DFT results

clean Rh(100) surface, 1.15 nm² surface cell by RPBE//r2SCAN+rVV10 -> work function 4.92 eV
clean Co(0001) surface, full inhibitor layer of aniline (bound by aniline → C6H6N* + ½ H2), grafting density 2.0 molecules/nm², 1.47 nm² simulation cell by r2SCAN+rVV10 -> work function 3.26 eV
Ru (P63/mmc), free-standing 1.17 nm thick (10-10) film, 10 atomic layers, both faces Ru-terminated and cut 0.78 Å above the next layer, with 8.7 O atoms/nm² adsorbed in an ordered layer on the top face by RPBE on rescaled r2SCAN geometries (remark: this method missed its lab check on elements' work functions) -> work function (mean of the top and bottom faces) 5.10 eV
aluminum (111) surface, bare before adsorption, with 14.5 × 10¹⁴ Br atoms/cm² adsorbed, 0.83 nm² surface cell by rev-vdW-DF2//r2SCAN+rVV10 (remark: a rebuilt layer, which a real surface needn't reach; r2SCAN+rVV10 missed its lab check on level shifts) -> work function 5.98 eV, change in work function from the unmodified surface 1.74 eV